{"formula": "cubic LaS(100)/cubic LaB₆(111) stack", "xc": "r2SCAN+rVV10", "work of separation [J/m²]": 1.17, "shortest distance across [Å]": 2.68, "contact potential [eV]": -1.94}
{"formula": "fcc Cu(100)/orthorhombic Pd₃S(001) stack, coincidence cell 4", "xc": "r2SCAN+rVV10", "work of separation [J/m²]": 2.90, "shortest distance across [Å]": 2.50, "contact potential [eV]": -0.277}
{"formula": "D8m V₅Si₃(100)/cubic GaN(110) stack", "xc": "r2SCAN+rVV10", "remark": "this method failed a lab check: work of separation", "work of separation [J/m²]": 3.05}
{"formula": "P63mc InN(10-10) on Pn-3m Cu2O(111)", "xc": "r2SCAN+rVV10", "work of separation [J/m²]": 1.75, "shortest distance across [Å]": 1.91, "interface dipole [eV]": -0.0751}
{"formula": "tetragonal GeO₂(100)/cubic GaN(100) stack", "xc": "r2SCAN+rVV10", "work of separation [J/m²]": 3.36, "shortest distance across [Å]": 1.82, "interface dipole [eV]": -1.04}
{"formula": "tetragonal MgF₂(110)/cubic Si(110) stack", "xc": "r2SCAN+rVV10", "work of separation [J/m²]": 0.832, "shortest distance across [Å]": 1.79, "interface dipole [eV]": -0.433}
{"formula": "SiC(110) [F4̄3m]/orthorhombic YF₃(010) stack", "xc": "r2SCAN+rVV10", "work of separation [J/m²]": 1.61, "shortest distance across [Å]": 1.75, "interface dipole [eV]": 1.38}
{"formula": "trigonal HfSe₂(0001)/monoclinic AlNbO₄(201̄) stack", "xc": "r2SCAN+rVV10", "work of separation [J/m²]": 0.190, "shortest distance across [Å]": 2.88, "interface dipole [eV]": -0.215}
{"formula": "cubic SrF₂(110)/tetragonal BaMoO₄(001) stack, coincidence cell 2", "xc": "r2SCAN+rVV10", "work of separation [J/m²]": 0.562, "shortest distance across [Å]": 2.54, "interface dipole [eV]": -1.13}
{"formula": "cubic ZrO₂(110)/cubic Y₂O₃(110) stack", "xc": "r2SCAN+rVV10", "work of separation [J/m²]": 3.11, "shortest distance across [Å]": 2.10, "interface dipole [eV]": 1.15}
{"formula": "chalcopyrite AgGaTe₂(110)/chalcopyrite CuInTe₂(110) stack", "xc": "r2SCAN+rVV10", "work of separation [J/m²]": 0.853, "shortest distance across [Å]": 2.58, "interface dipole [eV]": 0.0808}
{"formula": "cubic AlP(110)/cubic Si(110) stack", "xc": "r2SCAN+rVV10", "work of separation [J/m²]": 2.75, "shortest distance across [Å]": 2.29, "interface dipole [eV]": -0.417}
{"formula": "Au(111) in contact with corundum-type In₂O₃(011̄2)", "xc": "r2SCAN+rVV10", "remark": "this method failed a lab check: a work of adhesion's change between two substrates", "work of separation [J/m²]": 1.27, "work of adhesion (at most twice the metal's surface energy) [J/m²]": 1.27, "contact angle [degrees]": 87.7}
{"formula": "cubic ScS(100)/L10 NbIr(100) stack", "xc": "r2SCAN+rVV10", "work of separation [J/m²]": 3.07, "shortest distance across [Å]": 2.30, "contact potential [eV]": -1.80}
{"formula": "fcc Ac(100)/cubic NaCl(100) stack", "xc": "r2SCAN+rVV10", "remark": "this method failed a lab check: work of separation", "work of separation [J/m²]": 0.580}
{"formula": "cubic CdSe(110)/cubic PbSe(110) stack, coincidence cell 3", "xc": "r2SCAN+rVV10", "work of separation [J/m²]": 0.412, "shortest distance across [Å]": 2.69, "interface dipole [eV]": 0.503}
{"formula": "P63/mmc La(0001) on Ccce AuSn4(001)", "xc": "r2SCAN+rVV10", "work of separation [J/m²]": 2.19, "shortest distance across [Å]": 3.05, "contact potential [eV]": -0.986}
{"formula": "monoclinic Pd₅B₂(111̄)/cubic BaSnO₃(110) stack", "xc": "r2SCAN+rVV10", "remark": "this method failed a lab check: work of separation", "work of separation [J/m²]": 1.99}
{"formula": "fcc Pt(111)/hexagonal HfB₂(0001) stack, coincidence cell 2", "xc": "r2SCAN+rVV10", "work of separation [J/m²]": 6.32, "shortest distance across [Å]": 2.58, "contact potential [eV]": 1.07}
{"formula": "fcc Cu(111)/WC-type ZrTe(112̄0) stack", "xc": "r2SCAN+rVV10", "work of separation [J/m²]": 1.98, "shortest distance across [Å]": 2.60, "contact potential [eV]": 1.14}
{"formula": "rhombohedral PdCoO₂(0001)/cubic ZrRh₃(111) stack", "xc": "r2SCAN+rVV10", "work of separation [J/m²]": 5.15, "shortest distance across [Å]": 2.72, "contact potential [eV]": 0.114}
{"formula": "cubic TmMg(100)/cubic ZrN(100) stack", "xc": "r2SCAN+rVV10", "work of separation [J/m²]": 2.17, "shortest distance across [Å]": 2.44, "contact potential [eV]": 1.01}
{"formula": "P63/mmc Ti2AlN(0001) on 4H SiC(10-10)", "xc": "r2SCAN+rVV10", "remark": "this method failed a lab check: work of separation", "work of separation [J/m²]": 4.65}
{"formula": "hexagonal TaB₂(101̄2)/cubic BaTe(100) stack", "xc": "r2SCAN+rVV10", "remark": "this method failed a lab check: work of separation", "work of separation [J/m²]": 1.34}